* orthorhombic SiSSe (space group Cmmm), In dopant on a Si site (In_Si), sublattice concentration 1/8: r2SCAN+D3(BJ) calculated widest gap near the Fermi level 2.100 eV, calculated gap between filled and empty levels 0.000 eV
* tetragonal intermetallic Y3AgGa12 (space group P4/mmm), neutral Ag antisite on the Y site (Ag_Y) (site 1 of 2), 32 atoms per supercell, pure elements as reference: PET-MAD-S 1.6 (machine-learned potential) formation energy 3.1 eV
* orthorhombic intermetallic V5Ir (010) surface (space group Cmmm), thickness t = 6.2 Å: DFT (PBEsol) surface energy 3.4 J/m2
* cubic Sc5CuS8 (scandium copper sulfide) (space group F-43m), neutral S vacancy (V_S) (next to 4 Sc), 28 atoms per supercell, pure elements as reference: r2SCAN+D3(BJ)-ATM formation energy 4.9 eV
* monoclinic SrGaTaO5 (strontium gallium tantalum oxide) (space group C2/c): DFT (PBEsol) bulk modulus 112 GPa
* CaMoO3 (space group Pnma): hybrid DFT (HSE06) density of states within about 0.4 eV of the Fermi level 0.372 states/eV per atom
* InAl5 (space group P4/mmm), (110) surface, 6.3 Å film: HSE03 calculated band gap 0.0 eV
* Ti4Co3NiSi4 (space group Pm): PET-OMat-S (machine-learned potential) transverse speed of sound in a polycrystal 4.023 km/s, elastic Debye temperature 565.7 K
* orthorhombic intermetallic Ni4Al (space group Imma): hybrid DFT (HSE06) (remark: doubtful: it includes the strain energy of another functional's geometry) formation energy -0.3 eV/atom
* tetragonal intermetallic AgAl3 (001) surface (space group P4/nmm), thickness t = 15.8 Å: DFT (r2SCAN) calculated band gap 0.0 eV
* thortveitite-type scandium disilicate, Sr dopant on a Sc site (Sr_Sc), sublattice concentration 1/6: DFT (r2SCAN) substitution energy 4.1 eV
* triclinic intermetallic Ta2Mo9 (001) surface (space group P-1), thickness t = 13.6 Å: DFT (PBEsol) density of states within about 0.2 eV of the Fermi level 0.749 states/eV per atom
* monoclinic intermetallic YAg7Al5 (space group C2): hybrid DFT (HSE06) density of states within about 0.4 eV of the Fermi level 0.247 states/eV per atom
* orthorhombic Mn2HfWO8 (manganese hafnium tungsten oxide) (space group Cmmm): LDA+U (remark: not the ground state) net magnetic moment 0.7 μB/atom
* Be4CdTe5 (space group I-4m2), (100) surface, 4.1 Å film: DFT (PBEsol) surface energy 0.4 J/m2
* monoclinic intermetallic Co4NiPt4Cu (space group Cm): EAM (force field) transverse speed of sound in a polycrystal 1.834 km/s, elastic Debye temperature 266.4 K
* trigonal Sr3Si5 (strontium silicide) (space group P31m), neutral Si vacancy (V_Si) (8-fold site), 48-atom simulation cell: hybrid DFT (HSE06) density of states within about 0.4 eV of the Fermi level 0.239 states/eV per atom
* monoclinic Cs2Cd2SPo2 (space group C2/m), neutral Cd vacancy (V_Cd), 28-atom simulation cell: PBEsol+D3(BJ) (remark: doubtful: the moment doesn't fit the electron count, so bands are partly filled on this k-mesh) net spin moment of the cell 0.666 μB, largest spin moment on one atom 0.187 μB
* orthorhombic Ba3HfZrO7 (barium hafnium zirconium oxide) (space group Cmcm): r2SCANh calculated band gap 4.7 eV
* cubic intermetallic TaCo4Ag (space group F-43m): DFT (r2SCAN) lattice constant a 6.739 Å
* tetragonal Y2CoNiB2N2 (space group P-4m2), Mn dopant on a Co site (Mn_Co), sublattice concentration 1/4: DFT (PBEsol) density of states within about 0.4 eV of the Fermi level 0.280 states/eV per atom
* monoclinic PbMn2I6 (lead manganese iodide) (space group C2/m): HSE06+D3 calculated band gap 3.5 eV
* MnRh2Ga4 (space group P4/mmm), neutral Rh-on-Ga antisite, 28-atom cell: DFT (PBEsol) (remark: doubtful) net spin moment of the cell 0.939 μB
* monoclinic GeSeTe (space group P21/m), 2D sheet, 1-layer-thick film: DFT (LDA) ionization energy 4.8 eV
* tetragonal intermetallic Zr2Pt12CuAg (space group I4/mmm): DFT (PBEsol) volume 15 Å³/atom
* In2GaTe2Se (space group I4mm): SevenNet-0 (machine-learned potential) (remark: without LO-TO splitting) highest zone-center phonon frequency 127 cm-1
* tetragonal Cd4HgSeTe4 (space group I-4), In dopant on a Cd site (In_Cd), 8.33% In doping: DFT (r2SCAN) lattice constant a 10.28 Å, lattice constant c 6.502 Å, mean distance from the doped site to its 4 nearest neighbours 2.856 Å, change in volume per atom 1.329 %
* monoclinic intermetallic Ca3Cu2Al7 (100) surface (space group C2/m), thickness t = 9.0 Å: SG4 work function 3.5 eV
* tetragonal intermetallic MoPt4 (space group I4/mmm): WC (remark: doubtful: it includes the strain energy of another functional's geometry) formation energy -0.2 eV/atom
* Rh2CuAl8 (space group C2/m), (010) surface, 13.6 Å film: AM05 surface energy 1.3 J/m2
* RuRh2Pd (space group R-3m), (11-20) surface, 5.4 Å film: HSE12 work function 4.9 eV
* triclinic Ti2Sn3Se10 (titanium tin selenide) (space group P-1), Ge dopant on a Sn site (Ge_Sn) (site 2 of 2), sublattice concentration 1/6: rVV10 substitution energy 0.5 eV